{"compound": "ZrPtGa", "space_group": "#190", "system": "neutral point defect Vac_Zr, Zr-rich", "method": "r2SCAN", "ΔEf [eV]": 3.70}
{"compound": "Y₅Ir₂O₁₂", "space_group": "#12", "system": "neutral point defect Vac_O, 4i site at (0.0, 0, 0.32), O-rich conditions", "method": "r2SCAN", "ΔEf [eV]": 2.95}
{"compound": "Y5TiN6", "space_group": "C2/m", "system": "neutral Y vacancy, site 4g at 0 0.34 0, Y-rich", "method": "r2SCAN", "ΔEf [eV]": 3.67}
{"compound": "PdSn₃", "space_group": "#64", "system": "neutral point defect Vac_Pd, Pd-rich", "method": "r2SCAN", "ΔEf [eV]": 1.57}
{"compound": "KLiSe", "space_group": "#129", "system": "neutral point defect Vac_Se, Se-rich", "method": "r2SCAN", "ΔEf [eV]": 5.07}
{"compound": "Gd2Zn(SO4)2(TeO3)2", "space_group": "P-1", "system": "neutral S vacancy, S-rich", "method": "r2SCAN", "ΔEf [eV]": 8.81}
{"compound": "chalcopyrite CdSnAs₂", "system": "neutral point defect Vac_As, As-rich", "method": "r²SCAN+rVV10", "ΔEf [eV]": 1.84}
{"compound": "Bi₂Se₂S", "space_group": "#166", "system": "neutral point defect Vac_S, S-rich", "method": "r²SCAN+rVV10", "ΔEf [eV]": 2.21}
{"compound": "MgZnSi₂As₄", "space_group": "#82", "system": "neutral point defect Vac_As, As-rich", "method": "r2SCAN", "ΔEf [eV]": 2.78}
{"compound": "Zr₉Mo₄Ni", "space_group": "#194", "system": "neutral point defect Vac_Ni, Ni-rich", "method": "r2SCAN", "ΔEf [eV]": 1.53}
{"compound": "CuInO(PO₄)", "space_group": "#62", "system": "neutral point defect Vac_O, 4c site (0.43, 0.25, 0.38), under O-rich conditions", "method": "r2SCAN", "ΔEf [eV]": 3.77}
{"compound": "YB₂C", "space_group": "#55", "system": "neutral point defect Vac_Y, Y-rich", "method": "r2SCAN", "ΔEf [eV]": 4.04}
{"compound": "MgZrN₂", "space_group": "#141", "system": "neutral point defect Vac_Mg, Mg-rich", "method": "r2SCAN", "ΔEf [eV]": 5.52}
{"compound": "YCoGa", "space_group": "Pnma", "system": "neutral Co vacancy, Co-rich", "method": "r2SCAN", "ΔEf [eV]": 0.57}
{"compound": "Sc₅Rh₂In₄", "space_group": "#55", "system": "neutral point defect Vac_Sc, 2a position, fractional coordinates 0, 0, 0, scandium-rich environment", "method": "r2SCAN", "ΔEf [eV]": 1.72}
{"compound": "Sc₃ZnN", "space_group": "#221", "system": "neutral point defect Vac_Zn, Zn-rich", "method": "r2SCAN", "ΔEf [eV]": 3.22}